Calculated properties

| Formula | Space group | System | Method | Remark | Result |
|---|---|---|---|---|---|
| HfZrO4 | Pc | Cr on Hf's site, polar orthorhombic phase, Hf and Zr in alternate (001) planes, charge -1, spin 3/2, about C1 symmetry, nucleus: O with 1 Cr at 1.94 Å and 2 Zr at 2.02 to 2.17 Å, 1.94 Å from the atom with the most spin | DD-PBE0 on HSE06 geometries | - | isotropic ¹⁷O hyperfine coupling a 2.03 MHz; axial ¹⁷O hyperfine coupling b (A∥ = a + 2b) 1.97 MHz; quadrupole coupling eQVzz/h of ¹⁷O -2.67 MHz; net spin on the atom (in its Voronoi cell) 0.018 electrons |
| H at the coincidence interface of Cu(111) with two sheets of 2H-MoS2 | - | one solute atom per 1.04 nm², with MoS2 strained -0.2% and -0.2% to fit a 19:12 surface-cell match at 6.6° rotation | rev-vdW-DF2 | the same calculation in r2SCAN missed its lab check; an idealized interface, with no sites tried inside the MoS2; includes a transfer of charge that parted faces wouldn't have | Rice-Wang change in the work of separation per solute atom (negative if embrittling) (solute on the MoS2 fracture surface) 1.25 eV |
| gaseous AuF3 | - | name: gold trifluoride | binary-encounter-Bethe (BEB) theory on G0W0 levels//ωB97X-D3(BJ) | not checked against measurements | electron-impact ionization rate coefficient (Maxwellian electrons, kT = 2 eV) 4.2e-17 m³/s; electron-impact ionization rate coefficient (Maxwellian electrons, kT = 3 eV) 6e-16 m³/s; electron-impact ionization rate coefficient (Maxwellian electrons, kT = 5 eV) 6e-15 m³/s; electron-impact ionization rate coefficient (Maxwellian electrons, kT = 10 eV) 4.3e-14 m³/s |
| Ge(100)-2×1 with the dangling bond of every dimer atom saturated by one H | - | etch step (*Ge)2(*GeH)GeH + N2O(g) → (*Ge)2GeH-O-*GeH + N2(g) (N2O inserting O into the Ge-Ge dimer bond), cell area 1.28 nm² | transition-state theory on HSE06-D3(BJ)//r²SCAN+rVV10 | r2SCAN+rVV10 missed its lab check on barriers; a lower path may exist | log10 of the rate of crossing the barrier in s⁻¹ (from the gas at 1 Torr, per free site, 25 °C) -25.9; log10 of the rate of crossing the barrier in s⁻¹ (from the gas at 1 Torr, per free site, 250 °C) -13.5; log10 of the rate of crossing the barrier in s⁻¹ (from the gas at 1 Torr, per free site, 600 °C) -6.8; log10 of the rate constant of crossing the barrier in s⁻¹ (from the adsorbed state, 25 °C) -19.0; log10 of the rate constant of crossing the barrier in s⁻¹ (from the adsorbed state, 250 °C) -5.8 |
| GaN | - | zinc–manganese defect pair (Zn_Ga–Mn_Ga), net charge -1, S = 2 spin state, roughly Cs-symmetric | r²SCAN on HSE06 geometries | - | net spin on all the Ga atoms 0.12 electrons; net spin on all the Mn atoms 3.73 electrons; net spin on all the N atoms 0.15 electrons; net spin on all the Zn atoms 0.00 electrons |
| Ge_B-doped cubic BN (F-43m) at 3.12% B-site occupancy (2.7×10^21 cm^-3) | - | neutral dopants in a periodic supercell, undoped r2SCAN lattice parameters, without SOC | r2SCAN | not checked against measurements | number of free electrons per dopant 1 |
| electron-impact fragmentation of Fe(OAc)3 gas into the positive ion Fe(OAc)2⁺ and the negative ion OAc⁻ | - | - | ωB97M-V//ωB97X-D3(BJ) | not checked against measurements | thermochemical threshold energy at 0 K 7.90 eV |
| aqueous-phase hydrolysis of the Si-Ge linkage by water in the SiF3-Ge(GeH3)3 cluster representing SiGe | - | associative route in pure H₂O, 3 explicit waters in addition to the reactants | r²SCAN-D4/SMD//B3LYP-D4 | this method missed its lab check | Gibbs energy of the reactant complex relative to the separated reactants (25 °C) 23.1 kJ/mol; Gibbs energy of the first transition state relative to the separated reactants (Si-O forms and H transfer, 25 °C) 52.0 kJ/mol; Gibbs energy of the first intermediate relative to the separated reactants (adduct, 25 °C) 9.7 kJ/mol; Gibbs energy of the second transition state relative to the separated reactants (Si-Ge breaks, 25 °C) 64.7 kJ/mol; Gibbs energy of the second intermediate relative to the separated reactants (with the bond broken and a new group on the center, 25 °C) 39.1 kJ/mol; Gibbs energy of the product complex relative to the separated reactants (25 °C) -63.0 kJ/mol |
| 2H-MoSe2 | P63/mmc | barium dopant on a molybdenum site (Ba_Mo) | DD-RSH-CAM | - | zero phonon line (hole capture at charge -2) 0.90 eV; relaxation energy (hole capture at charge -2) 0.02 eV; emission peak if radiative (hole capture at charge -2) 0.87 eV; emission width at 300 K (hole capture at charge -2) 0.08 eV |
| amorphous InGaZnO4 surface with OH at an areal density of 6.9 nm⁻² | - | Zr atom (in Cl2Zr; bonded to 2 Cl, and to 3 O of the surface) of the adsorbed product of the step O-H* + O-ZrCl3* → (O)2ZrCl2* + HCl (earlier: ZrCl4 binds at O-H and loses Cl as HCl), coverage = 0.86/nm2 | HSE06 ΔSCF on r²SCAN+rVV10 geometries | not checked against measurements; one small patch, and a learned potential made the glass; the surface is metastable, as it has a lower form; the product may have lower forms; less sure for a transition metal in a compound | core-level Zr 3d5/2 binding-energy shift (relative to Zr bonded to 4 Cl in gaseous ZrCl4) -3.45 eV |
| GaAs | - | oxygen–arsenic defect pair (O_As–As_Ga), charge 0, spin 1/2, about C3v symmetry, nucleus: O with 3 Ga at 1.98 Å, part of the defect, 3.11 Å from the atom with the most spin | DD-PBE0 on HSE06 geometries | this charge is never the stable one; the cell is far too small for this state | isotropic ¹⁷O hyperfine coupling a -158 MHz; axial ¹⁷O hyperfine coupling b (A∥ = a + 2b) -1.57 MHz; quadrupole coupling eQVzz/h of ¹⁷O 7.78 MHz; net spin on the atom (in its Voronoi cell) 0.039 electrons |
| solid Ga(hfac)(Me)2 | - | hypothetical molecular crystal isostructural with the In analogue, space group I41/a, 8 f.u. per primitive cell, ordered approximation to a disordered crystal | r²SCAN+rVV10//rev-vdW-DF2 | the same calculation in rev-vdW-DF2 missed its lab check on differences between like compounds | sublimation enthalpy at 298 K 76.5 kJ/mol |
| a Si dangling bond (backed by two Si and one O) with As in place of the Si near the interface of SiO2 on Si0.75Ge0.25(001) strained to Si | - | 0.8 Å into the Si0.75Ge0.25 from interface 2 | HISS | one site in one model; shallow levels aren't counted | stable charge across the gap of Si0.75Ge0.25 0.00 e |
| Sn–O bond cleavage in Sn(OH)2F-OSn(OH)3 (a cluster model of SnO2) by HCl in aqueous solution | - | pathway with the new ligand coordinating to the metal first, 3 additional explicit waters, preformed etchant complex at 1 mol/L | ωB97M-V/SMD//B3LYP-D4 | this method missed its lab check; the metal has fewer neighbors than in many solids, so may react far more easily than its film; the metal may hold too few waters; ωB97M-V's barriers on metals are below measured ones; forms with a further bridge, which can be much lower, were left out | gas-phase electronic part of the Gibbs energy barrier at 25 °C 34.9 kJ/mol; continuum solvation part of the Gibbs energy barrier at 25 °C 15.2 kJ/mol; zero-point part of the Gibbs energy barrier at 25 °C -1.6 kJ/mol; thermal enthalpy part of the Gibbs energy barrier at 25 °C -1.9 kJ/mol; entropic (-TΔS) part of the Gibbs energy barrier at 25 °C 3.2 kJ/mol |
| (001) SnF4 surface | - | reaction Sn* + 4 F* + 4 NH3(g) → Sn vacancy + Sn(NH2)4(g) + 4 HF(g) at a top Sn atom (originally bonded to 6 F), 1.65 nm² supercell | RPBE//r²SCAN+rVV10 | r2SCAN+rVV10 missed its lab check on which materials etch | overall reaction energy per atom removed 3.76 eV |
| α-cristobalite SiO2(101) with 4.9 single silanols per nm² | - | band of the torsion of OH bonded to Si (mixed with the torsion of NH2 bonded to N; 3 modes per cell) at the reacting site after the step O-MoCl4* + N2H4 → O-MoCl3(NHNH2)* + HCl (earlier: MoCl5 binds at O-H and loses Cl as HCl), 1.6 nm² cell | PBEsol | not checked against measurements; the product may have lower forms; less sure, as it couples to atoms that were held | infrared intensity (per cell, field normal to the surface) 19 km/mol |
| non-crystalline In–Ga–Zn oxide with [In]:[Ga]:[Zn] = 1:4:1 | - | O atom (bonded to 2 In and 1 Ga; 4.00 Å from the defect) at an O vacancy (charge 0; the missing O was bonded to 1 In and 2 Ga; nearest metals Ga at 1.3 Å, In at 1.9 Å, Ga at 2.0 Å, Zn at 3.3 Å and Ga at 3.4 Å) | r2SCAN | not checked against measurements; a learned potential made the glass; with the core hole its sign may differ | initial-state O 1s binding-energy shift (relative to its element's mean in the defect-free film) -0.10 eV; initial-state O 1s binding-energy shift (relative to the same atom without the defect) -0.12 eV |
| homonuclear pair of neutral lutetium atoms in isolation | - | collision: head-on, energy: CM frame, electronic state: lowest found | scalar-relativistic PBE0 | not checked against measurements | distance of closest approach (at 1000 eV) 0.745 Å; distance of closest approach (at 3000 eV) 0.567 Å |
| Rh | Fm-3m | substitutional-interstitial Ru-O pair (Ru on the Rh site), 108-site cell, 1.91 Å separation, no common host neighbours, O with 3 Rh neighbours | PBEsol on rescaled r²SCAN geometries | not checked against measurements | binding energy (positive if they attract) 0.139 eV |
| the gas-phase protolysis Sn(CH3)4 + PH3 → Sn(CH3)3(PH2) + CH4 | - | - | transition-state theory with Eckart tunneling on ωB97M-V//ωB97X-D3(BJ) | this method missed its lab check on rates | log10 of the rate constant in cm³ molecule⁻¹ s⁻¹ (100 °C, high-pressure limit) -45.1; log10 of the rate constant in cm³ molecule⁻¹ s⁻¹ (200 °C, high-pressure limit) -38.4; log10 of the rate constant in cm³ molecule⁻¹ s⁻¹ (300 °C, high-pressure limit) -33.9; log10 of the rate constant in cm³ molecule⁻¹ s⁻¹ (400 °C, high-pressure limit) -30.7 |
| amorphous indium zinc oxide with an atomic In:Zn ratio of 1:1 | - | O atom (neighbours Zn at 1.92 Å (which has 4 O), In at 2.16 Å (6 O), In at 2.26 Å (5 O), In at 2.28 Å (6 O)), quenched, defect-free, sample ID 7 | HSE06 ΔSCF on r²SCAN geometries | not checked against measurements; a learned potential made the glass | core-level O 1s binding-energy shift (relative to its element's mean in the defect-free film) -0.11 eV |
| non-crystalline In–Ga–Zn oxide with [In]:[Ga]:[Zn] = 3:1:1 | - | Zn atom (neighbours O at 2.01, 2.06, 2.13 and 2.21 Å; H at 1.64 Å; nearest metal Ga at 2.86 Å; 1.64 Å from the defect) at an O vacancy with one H 2.9 Å away (charge -1; as H on metal; the missing O was bonded to 2 In, 1 Ga and 1 Zn; the metals nearest to the vacant site are Ga at 1.4 Å, In at 2.0 Å, In at 2.2 Å, Zn at 2.4 Å and Ga at 3.2 Å) | LAK ΔSCF on r²SCAN geometries | not checked against measurements; a learned potential made the glass; the structure isn't a minimum in HSE06; it may ionize in a larger cell; metals trap two of the electrons, and in HSE06 such forms are almost never as stable as charge +1; without the cell's charged background, about 0.2 eV higher per unit of positive charge | core-level Zn 2p binding-energy shift (relative to its element's mean in the defect-free film) 0.00 eV |
| a single Mg adatom on Nb(110) | - | - | transition-state theory on PBEsol with r²SCAN+rVV10's prefactor | the same calculation in r2SCAN+rVV10 missed its lab check on barriers | rate per path of hopping in the easiest direction (25 °C) 4e+10 s⁻¹ |
| reaction of Co2(CO)8(g) with SiH2I2(g) to give Co2Si(s), 8 CO(g) and 2 HI(g) | - | - | RPBE//rev-vdW-DF2 | this method missed its lab check, putting depositions too far uphill | electronic reaction energy 5.34 eV; reaction free energy with each gas at 1 bar (200 °C) -0.57 eV; reaction free energy with each gas at 1 bar (300 °C) -1.69 eV; reaction free energy with each gas at 1 bar (400 °C) -2.79 eV |